At the MS-PBEl level, cubic Br6CsIrKRb in F-43m, no. 216 (remark: doubtful: the cell and its end members may not have kept one structure) shows a Cs2KIrBr6–Rb2KIrBr6 mixing energy (Fm-3m endmembers as reference) of 0.473 meV/atom.